First-principles data

| compound | symmetry | case | theory | calculated smallest direct gap [eV] |
|---|---|---|---|---|
| InGa2AlP4 | P-4m2, no. 115 | +4.5% [001] uniaxial strain | HSE06@PBE | 2.118 |